Compound	Case	Functional	Remark	Effective coordination number of Bi	Largest displacement of Bi from its ideal site [Å]	Mean bond length of Li [Å]	Shortest bond of Li [Å]	Effective coordination number of Li	Largest displacement of Li from its ideal site [Å]
perovskite BaZrO3 with 1 Bi for Ba and 1 Li for Ba in 8 formula units	lowest arrangement found, stress-free, space group P4mm	r2SCAN+rVV10	not checked against measurements	4	0.69	2.132	2.132	4	1.27